Calculated properties

Q: What does r2SCAN+rVV10 give for the etch step (*Si)3Si• + CF4(g) → (*Si)3SiF + CF3(g) (the dangling bond taking F from CF4) on H/Si(111) at a coverage of one H on every top-layer Si atom (A$_{cell}$ = 1.15 nm²) (remark: its k-points omit Γ, so the gap may be too wide)?
A: The lowest unoccupied level of the slab (after the step, with any gaseous product gone, relative to vacuum) is -3.83 eV.

Q: What does HSE06-D3(BJ)//r2SCAN+rVV10 give for the etch step (*N)2(*NH)SiF + HF(g) + HF(g) → (*N)2SiF2···*NH2 + HF(g) (HF adding across the Si-N back bond (to *NH), with a second HF as the proton's relay) on β-Si$_3$N$_4$(0001) surface with 6.0 F atoms and 6.0 NH groups per nm² (A$_{cell}$ = 1.50 nm²) (remark: one edge is a state of the slab's back)?
A: The lowest unoccupied level of the slab (after the step, with any gaseous product gone, relative to vacuum) is -2.13 eV.